Hf₂TiTe₆, neutral hafnium-site vacancy (V_Hf) in a sheet, 27-atom cell; r²SCAN+SOC (remark: doubtful); electronic DOS in a window of about ±0.4 eV centered on the Fermi energy 0.402 states/eV per atom
Co₃In₂O₈ in No. 12; HSE06; electronic DOS in a window of about ±0.4 eV centered on the Fermi energy 0.035 states/eV per atom; spin polarisation near the Fermi level -98.77 %; max. atomic spin moment m_s 0.293 μ_B
Cr₄AuGaC₂ in No. 187; HISS; electronic DOS in a window of about ±0.4 eV centered on the Fermi energy 0.373 states/eV per atom
Mn₂Fe₃Ga₃ in No. 47; r2SCAN; electronic DOS in a window of about ±0.4 eV centered on the Fermi energy 0.558 states/eV per atom; spin polarisation near the Fermi level -28.13 %; max. atomic spin moment m_s 3.202 μ_B
PtTiNb₂S₈ in No. 156, neutral antisite platinum on the sulfur sublattice (Pt_S) (site 2 of 8), 36-atom cell; r²SCAN+D3(BJ); electronic DOS in a window of about ±0.4 eV centered on the Fermi energy 0.389 states/eV per atom
ordered YZn₂Ga₀.₅Al₁.₅ in No. 115; HISS; electronic DOS in a window of about ±0.4 eV centered on the Fermi energy 0.223 states/eV per atom
CaGe₂ in No. 164; GAM; electronic DOS in a window of about ±0.4 eV centered on the Fermi energy 0.244 states/eV per atom
ordered Zr₀.₅Ti₀.₅SnS₄ in No. 10, arsenic replacing sulfur (As_S) (next to 2 Sn and 1 Zr), 1 in 16; rVV10; electronic DOS in a window of about ±0.4 eV centered on the Fermi energy 0.323 states/eV per atom
HfTi₄NbN₆ in No. 123, zirconium replacing titanium (Zr_Ti) (site 2 of 2), 1 in 16; MS-PBEl; electronic DOS in a window of about ±0.4 eV centered on the Fermi energy 0.397 states/eV per atom
NbWSi3C5 in P3m1, neutral Cu interstitial, 40-atom cell; BEEF-vdW (remark: doubtful: the cells may differ in a second way, such as a distortion that only some of them made, so their differences needn't come from the stated change); electronic DOS in a window of about ±0.4 eV centered on the Fermi energy 0.220 states/eV per atom
Pt₃Ag in No. 187, copper replacing silver (Cu_Ag), 1 in 9; PBEsol; electronic DOS in a window of about ±0.4 eV centered on the Fermi energy 1.126 states/eV per atom
Hf3Ti2Ge3 in P63/mcm, Pb substituting for Ge, 1 in 12; r2SCAN; electronic DOS in a window of about ±0.4 eV centered on the Fermi energy 0.533 states/eV per atom
Sc₆Ru₅Sn in No. 12; PBEsol; electronic DOS in a window of about ±0.4 eV centered on the Fermi energy 0.439 states/eV per atom
Ni₄AuIn in No. 216, tin replacing gold (Sn_Au), 1 in 4; PBEsol (remark: not the ground state; doubtful); electronic DOS in a window of about ±0.4 eV centered on the Fermi energy 1.076 states/eV per atom
BaCuSO in No. 47; MN15-L; electronic DOS in a window of about ±0.4 eV centered on the Fermi energy 0.353 states/eV per atom
RuCoCu₂ in No. 123, palladium replacing ruthenium (Pd_Ru), 1 in 9; r2SCAN; electronic DOS in a window of about ±0.4 eV centered on the Fermi energy 0.745 states/eV per atom; spin polarisation near the Fermi level -17.07 %; max. atomic spin moment m_s 2.031 μ_B